Calculated properties

| Formula | Case | Method | Remark | Upper bound of the ALD temperature window, 50–400 °C scan [°C] |
|---|---|---|---|---|
| CoCp2/Si₂Cl₆/H₂ thermal ALD of CoSi on Co/Si-terminated CoSi(100) | doses: 10 Pa for 2 s then 100 Pa for 10 s then 100 Pa for 10 s, with 5 s purges | a mean-field microkinetic model on rev-vdW-DF2 (worse than guessing on published processes) | this model missed its lab check; growth from the precursor alone may be false; the model has no sink for the precursor's carbon, so any that stays limits growth; no sign that the precursor is stable; some by-products' volatility is assumed; the precursor may go on decomposing, so the real window may end far lower; the film may be impure | 325 |
| Ir growth on Ir(211) by thermal ALD with alternating Ir(EtCp)(chd) and O₃ pulses | doses: 10 Pa for 2 s then 100 Pa for 10 s, with 5 s purges, chd: 1,3-cyclohexadiene | a mean-field microkinetic model on r2SCAN+rVV10//rev-vdW-DF2 (worse than guessing on published processes) | this model missed its lab check; every site acts as a step edge in the model; the precursor already loosens a ligand as it lands; the model has no sink for the precursor's carbon, so any that stays limits growth; no sign that the precursor is stable; crowding rests on a rough rule; saturation is unsure, as dense layers rebuild the surface | 400 |
| thermal atomic layer deposition of Rh on Rh(100) using [RhCl(CO)₂]2 and NH₃ | doses: 10 Pa for 2 s then 100 Pa for 10 s, with 5 s purges | a mean-field microkinetic model on r2SCAN+rVV10//rev-vdW-DF2 (worse than guessing on published processes) | this model missed its lab check; depends on steps whose barriers are unknown; the model has no sink for the precursor's carbon, so any that stays limits growth; no sign that the precursor is stable; saturation is unsure, as dense layers rebuild the surface | 300 |
| deposition of platinum on Pt(111) by thermal ALD cycles of Pt(CH₃)₂(1,5-C8H12)/N₂H₄ | doses: 10 Pa for 2 s then 100 Pa for 10 s, with 5 s purges, cod: 1,5-cyclooctadiene | a mean-field microkinetic model on r2SCAN+rVV10//rev-vdW-DF2 (worse than guessing on published processes) | this model missed its lab check; the precursor already loosens a ligand as it lands; the model has no sink for the precursor's carbon, so any that stays limits growth; no sign that the precursor is stable | 400 |
| thermal ALD of Ru on Ru(10-11) from Ru(C2H5)Cp(CO)2, then O3 | doses: 10 Pa for 2 s then 100 Pa for 10 s, with 5 s purges | a mean-field microkinetic model on RPBE//rev-vdW-DF2 (worse than guessing on published processes) | this model missed its lab check; the model has no sink for the precursor's carbon, so any that stays limits growth; no sign that the precursor is stable; saturation is unsure, as dense layers rebuild the surface | 400 |